{"compound": "H2O2-mediated cleavage of the Hf–N bond in aqueous solution (O–O bond preserved, oxidised hafnium nitride surface modelled as a Hf(OH)3-NHHf(OH)3 cluster)", "system": "3 extra explicit H2O, [etchant] = 1 M, incoming ligand coordinates to the metal first", "method": "PBE0-D3(BJ)/SMD//B3LYP-D4", "remark": "this method missed its lab check; the change with temperature is unreliable; the metal has fewer neighbors than in many solids, so may react far more easily than its film; the metal may hold too few waters; ωB97M-V's barriers on metals are below measured ones; forms with a further bridge, which can be much lower, were left out", "common logarithm of the transition-state theory (TST) rate per bond per second in 1 molar etchant at 80 °C": 4.3}
{"compound": "interstitial H in a stack of monoclinic HfO2(010) between Mo(110) electrodes", "system": "1.2 Å from the electrode's outer plane at interface 1, 9.4×10¹³ per cm²", "method": "LAK", "remark": "one site in one model", "defect-induced gain in Bader electrons of the electrode": -0.43, "Bader charge on H [e]": -0.60}
{"compound": "amorphous In-Zn oxide (In:Zn = 2:1)", "system": "O atom (bonded to 3 In and 1 Zn; 2.84 Å from the defect) at an O vacancy holding two H (charge +2; as one H on metal and a hydroxyl; the missing O was bonded to 4 In; nearest metals In at 2.1 Å, In at 2.2 Å, In at 2.7 Å, In at 3.1 Å and In at 3.5 Å)", "method": "HSE06 on r2SCAN geometries", "remark": "such values missed their lab check; a learned potential made the glass; the sign means little, as η is near 1", "C_Q(¹⁷O) [MHz]": 3.53}
{"compound": "homogeneous gas reaction in which WOCl4 and SiH(CH3)3 swap ligands to yield WH(O)Cl3 and SiCl(CH3)3", "method": "PW6B95-D3(BJ)//ωB97X-D3(BJ)", "remark": "not checked against measurements", "ΔrH(298 K) [kJ/mol]": -33.3}
{"compound": "W(CO)6 on chlorinated monoclinic HfO2(-111) with 2.3 terminal and 6.9 bridging Cl per nm²", "system": "molecular adsorption, coverage 0.76 nm⁻²", "method": "r2SCAN+rVV10 in VASP", "remark": "not checked against measurements", "E_slab+ads − E_slab − E_ads,free [eV]": -0.50}
{"compound": "Pd2B", "space_group": "Pnnm", "method": "PBEsol + Boltzmann transport", "remark": "the same calculation in r2SCAN missed its lab check", "phonon-limited electrical resistivity along a at 373 K [micro-ohm cm]": 12.9, "ρb(373 K), phonon-limited [micro-ohm cm]": 9.55, "ρc(373 K), phonon-limited [micro-ohm cm]": 29.3, "direction-averaged phonon-limited resistivity at 373 K [micro-ohm cm]": 13.9}
{"compound": "the gas-phase dissociative electron attachment e⁻ + MoF5(NH2) → MoF5⁻ + NH2", "method": "r2SCAN-D4//ωB97X-D3(BJ)", "remark": "not checked against measurements", "0 K thermochemical threshold energy [eV]": -0.46}
{"compound": "the gas-phase ion-pair formation e⁻ + CH2SiMe3 → SiMe3⁺ + CH2⁻ + e⁻", "system": "parent molecule: trimethylsilylmethyl radical", "method": "CCSD(T)//ωB97X-D3(BJ)", "remark": "not checked against measurements", "0 K thermochemical threshold energy [eV]": 9.96}
{"compound": "bare Cu(111) slab", "system": "reaction AlMe3 → C3H8Al* + H* (by C-H scission; AlMe3 = trimethylaluminium), 0.88 nm² periodic slab, gas held at 10 Pa", "method": "transition-state theory on rev-vdW-DF2//r2SCAN+rVV10", "remark": "this method missed its lab check on sticking probabilities; assumes that the H is carried off", "log10 of the site-normalized net reaction rate in s⁻¹ at 150 °C, with competing channels neglected": -3.1, "log10 of the site-normalized net reaction rate in s⁻¹ at 250 °C, with competing channels neglected": -2.6, "log10 of the site-normalized net reaction rate in s⁻¹ at 350 °C, with competing channels neglected": -2.2, "log10 of the site-normalized net reaction rate in s⁻¹ at 450 °C, with competing channels neglected": -1.9}
{"compound": "amorphous InGaZnO4 (cooled at 270 K/ps)", "system": "O atom (bonded to 2 Ga and 1 Zn at 1.82 to 1.99 Å), defect-free, quenched sample 8", "method": "LAK on r2SCAN geometries", "remark": "such values missed their lab check; a learned potential made the glass", "C_Q(¹⁷O) [MHz]": 4.35}
{"compound": "the reaction SiH4* → SiH3* + H* on Ru(0001) precovered with 1.9 acac per nm²", "system": "1.59 nm² cell, acac: acetylacetonate", "method": "r2SCAN+rVV10//rev-vdW-DF2", "remark": "the same calculation in rev-vdW-DF2 missed its lab check on clean surfaces' barriers; a bond is so stretched that an adsorbate may be little more than its pieces", "reverse Ea relative to isolated adsorbed products [eV]": 0.41}
{"compound": "amorphous In-Zn-O with In:Zn = 5:1", "system": "O atom (of a hydroxyl; neighbours In at 2.26 Å (which has 6 O), In at 2.32 Å (5 O), In at 2.41 Å (6 O); H at 0.990 Å; 0.99 Å from the defect) at interstitial H (charge +1; as a hydroxyl; nearest metals In at 2.6 Å, In at 2.7 Å, In at 2.9 Å, In at 3.0 Å and In at 3.2 Å)", "method": "r²SCAN", "remark": "such values missed their lab check; a learned potential made the glass; the sign means little, as η is near 1", "C_Q(¹⁷O) [MHz]": -4.67, "asymmetry ηQ of the quadrupole coupling tensor": 0.93}